Calculated properties

| crystal | symmetry | functional | remark | AlIn2GaAs4–AlIn2GaP4 mixing energy (P-42m endmembers as reference) [meV atom⁻¹] |
|---|---|---|---|---|
| monoclinic AlIn2GaAs3P | Cm, No. 8 | MS2 | doubtful: it includes the strain energy of another functional's geometry | 4.659 |
| orthorhombic AlIn2GaAs2P2 | Cmm2, No. 35 | DFT (LDA) | doubtful: it includes the strain energy of another functional's geometry | 5.902 |